DFT results

We ran GGA-PBE on BaAl2ZrO6 [R32] and found that its lattice constant a is 5.402 Å, its lattice constant c is 13.32 Å, its density is 5.604 g/cm³ and its mean distance to the nearest neighbour is 2.017 Å.